{"compound": "GeNTe", "space_group": "C2/m, monoclinic", "method": "r2SCAN+rVV10", "K [GPa]": 11.7}
{"compound": "CoO₈S₂Tl", "space_group": "C2/m, monoclinic", "method": "r2SCAN+U", "mean Bader atomic volume of thallium [Å3]": 30.4, "mean Bader atomic volume of cobalt [Å3]": 7.5, "mean Bader atomic volume of sulfur [Å3]": 3.6, "mean Bader atomic volume of oxygen [Å3]": 15.0}
{"compound": "Ca₂La₃O₁₄Sb₃", "space_group": "R3̄m, rhombohedral", "method": "HSE06", "calculated smallest direct gap [eV]": 4.29, "calculated E_gap with SO coupling [eV]": 4.24, "calculated spin-orbit-corrected direct band-gap energy [eV]": 4.24}
{"compound": "ScMgRh4", "space_group": "F-43m", "method": "r²SCAN", "Sc 3d PDOS per atom integrated over occupied states": 1.7, "barycentre of the filled part of the Sc 3d band referenced to the Fermi energy [eV]": -2.22, "Rh 4d PDOS per atom integrated over occupied states": 8.4, "barycentre of the filled part of the Rh 4d band referenced to the Fermi energy [eV]": -2.68}
{"compound": "LaPdZn₆", "space_group": "P4/mmm, tetragonal", "method": "r²SCAN", "unscreened intraband plasma energy [eV]": 4.89, "smallest principal Drude plasma energy ħω_p [eV]": 4.40, "lowest-energy plasmon [eV]": 11.83, "plasmonic quality factor −ε1/ε2 at 633 nm": 0.88, "solar absorptivity of the opaque material [%]": 27, "visible light transmittance of a 10 nm film [%]": 26}
{"compound": "CuFe", "space_group": "Cmme, orthorhombic", "method": "r²SCAN", "ρλ along the worst axis [×10⁻¹⁶ Ω m²]": 33.0}
{"compound": "HfNi4Pd", "space_group": "F-43m", "method": "r²SCAN", "principal EFG component Vzz at the Hf site [×10²¹ V/m²]": 0.00, "principal EFG component Vzz at the Ni site [×10²¹ V/m²]": 0.72, "η of the EFG at Ni": 0.00, "unsigned quadrupole coupling constant (QCC) of Ni [MHz]": 2.81, "highest Ni NQR frequency [MHz]": 1.40, "principal EFG component Vzz at the Pd site [×10²¹ V/m²]": 0.00}
{"compound": "BaCaVO(PO4)2", "space_group": "P21/c", "method": "r2SCAN+U", "Weiss constant θ [K]": 1.1}
{"compound": "CuSn₂Y₂", "space_group": "C2/m, monoclinic", "method": "r²SCAN", "total magnetic moment per atom [μB/atom]": 0.10}
{"compound": "AsPd₂Sr", "space_group": "Pnma, orthorhombic", "method": "r²SCAN", "mean imaginary dielectric constant ε₂ due to interband transitions at wavelengths of 800 to 2500 nm": 17}
{"compound": "HfPd₇", "space_group": "I4/mmm, tetragonal", "method": "r²SCAN", "CIE L*": 83, "CIELAB a*": -4, "CIE 1976 b* coordinate": 3, "C*ab": 5}
{"compound": "Mg₃TiZr₁₂", "space_group": "P4/mmm, tetragonal", "method": "r²SCAN", "shear modulus G [GPa]": 41.0, "Young's modulus (Y) [GPa]": 106, "transverse contraction ratio": 0.29, "D_calc [g cm⁻³]": 5.64, "K [GPa]": 83.7, "universal anisotropy index (5G_V/GR + KV/KR − 6)": 0.51}
{"compound": "Ag₂AlF₅", "space_group": "Cmcm, orthorhombic", "method": "r²SCAN", "shortest Al–F distance [angstrom]": 1.78, "shortest Ag–F distance [angstrom]": 2.27}
{"compound": "AsSe₂Sn₃", "space_group": "I4/mmm, tetragonal", "method": "r2SCAN+rVV10", "average volume per atom [Å³ per atom]": 25.6}
{"compound": "CH₆MnN₁₀", "space_group": "P2₁/c, monoclinic", "method": "HSE06", "calculated electronic band gap [eV]": 4.00}
{"compound": "BaMg5As4", "space_group": "P-3m1", "method": "r²SCAN", "principal EFG component Vzz at the Ba site [×10²¹ V/m²]": -6.42, "η of the EFG at Ba": 0.00, "unsigned quadrupole coupling constant (QCC) of Ba [MHz]": 36.6, "highest Ba NQR frequency [MHz]": 18.3}
{"compound": "GeNa₄O₆Pd", "space_group": "C2, monoclinic", "method": "r²SCAN", "mean Bader atomic volume of sodium [Å3]": 7.5, "mean Bader atomic volume of palladium [Å3]": 11.6, "mean Bader atomic volume of germanium [Å3]": 6.5, "mean Bader atomic volume of oxygen [Å3]": 13.4}
{"compound": "Yb2HgO4", "space_group": "C2/m", "method": "r²SCAN", "ΔHf [eV atom⁻¹]": -2.58}
{"compound": "BiO₆RuY", "space_group": "P3̄1c, trigonal", "method": "r²SCAN", "ρλ along the worst axis [×10⁻¹⁶ Ω m²]": 72.5, "transport spin polarization Pt [%]": 17}
{"compound": "Ni₂PdZr", "space_group": "P4/mmm, tetragonal", "method": "r²SCAN", "ωp [eV]": 2.41, "RMS Fermi velocity [×10⁵ m/s]": 2.65, "electrical resistivity times electron MFP [×10⁻¹⁶ Ω m²]": 39.9, "plasma frequency along the direction where it is lowest [eV]": 2.08, "maximum plasma frequency [eV]": 2.56, "product of bulk resistivity and mean free path (ρ0λ) along the optimal axis [×10⁻¹⁶ Ω m²]": 33.1}
{"compound": "Ni8RuPt2", "space_group": "P-1", "method": "r2SCAN+SOC", "local orbital moment on Ru with [−0.71 1 0.08] as the spin quantisation axis [μB]": 0.032, "local orbital moment on Pt with [−0.71 1 0.08] as the spin quantisation axis [μB]": 0.100, "local orbital moment on Ru with [1 0.78 0.33] as the spin quantisation axis [μB]": 0.033, "local orbital moment on Pt with [1 0.78 0.33] as the spin quantisation axis [μB]": 0.098}
{"compound": "MnN₄Sr₄", "space_group": "Pnma, orthorhombic", "method": "r²SCAN", "band gap pressure coefficient [meV/GPa]": -6.1, "calculated hydrostatic deformation potential of the gap (dE_g/dlnV) [eV]": 0.32, "calculated derivative of the smallest direct gap with respect to ln V [eV]": 0.41, "d(log moment)/d(log volume)": 0.48, "K [GPa]": 52.9}
{"compound": "Ba2Pt3Zn", "space_group": "Pmm2", "method": "r²SCAN", "mean imaginary dielectric constant ε₂ due to interband transitions at wavelengths of 800 to 2500 nm": 13}
{"compound": "Ra2CrNpO6", "space_group": "Fm-3m", "method": "r2SCAN+U", "width of the fully spin-polarized energy window below the VBM [eV]": 0.57, "energy of the other spin channel's band edge above the conduction band minimum [eV]": 0.74}